Compound	Symmetry	Case	Theory	Remark	Result
NbReSi	P31m	-	rev-vdW-DF2	-	mean density of states in a window of roughly ±0.4 eV centred on EF 0.559 states/eV per atom
Ga3P2Sb	P3m1	-	PBE	-	mean density of states in a window of roughly ±0.4 eV centred on EF 0.055 states/eV per atom
Ta2NbN3	Pmc2_1	neutral Nb monovacancy (V_Nb), 24 atoms per supercell	PBE	-	mean density of states in a window of roughly ±0.4 eV centred on EF 0.249 states/eV per atom
Bi15Sb	R3m	-	r2SCAN+D3(BJ)	doubtful	mean density of states in a window of roughly ±0.4 eV centred on EF 0.129 states/eV per atom
Al4Hf2C5	C2/m	-	PBE	-	mean density of states in a window of roughly ±0.4 eV centred on EF 0.149 states/eV per atom
ZrNbN2	P-6m2	O substituting for N, 1 in 18	r2SCAN	-	mean density of states in a window of roughly ±0.4 eV centred on EF 0.370 states/eV per atom
NiFePdCo	P31m	-	WC	-	mean density of states in a window of roughly ±0.4 eV centred on EF 1.041 states/eV per atom; spin polarization near the Fermi level -64.86 %; maximum local spin moment 2.934 Bohr magnetons
Nb3Se2S4	P1	-	RPBE	doubtful	mean density of states in a window of roughly ±0.4 eV centred on EF 0.690 states/eV per atom
BiTaNbGe2Sb	Imm2	-	PBE	-	mean density of states in a window of roughly ±0.4 eV centred on EF 0.304 states/eV per atom
thiospinel Co3S4	-	Te-for-S substitution (Te_S), dopant: Te, 12.5%	PBEsol	-	mean density of states in a window of roughly ±0.4 eV centred on EF 0.574 states/eV per atom
Hf2Zr3NbN6	P3m1	-	r2SCAN	-	mean density of states in a window of roughly ±0.4 eV centred on EF 0.266 states/eV per atom
Ti6C5N	C2/m	As-for-C substitution (As_C) (site 1 of 3), 1 out of 15	LDA	-	mean density of states in a window of roughly ±0.4 eV centred on EF 0.232 states/eV per atom
HfNbAlC	P-3m1	-	PBEsol	-	mean density of states in a window of roughly ±0.4 eV centred on EF 0.343 states/eV per atom
Fe3Pt6NiAg2	C2/m	-	PBE	-	mean density of states in a window of roughly ±0.4 eV centred on EF 0.876 states/eV per atom; spin polarization near the Fermi level -52.93 %; maximum local spin moment 3.249 Bohr magnetons; excess enthalpy over a mechanical mixture of P4/mmm FePt2Ni and P4/mmm FePt2Ag 8.532 meV per atom
Mo2SeTe3	Pm	-	LDA	-	mean density of states in a window of roughly ±0.4 eV centred on EF 0.370 states/eV per atom
C49 TiSi2	Cmcm	Sb substituting for Si (12-fold site), 12.5% Sb	LAK	-	mean density of states in a window of roughly ±0.4 eV centred on EF 0.404 states/eV per atom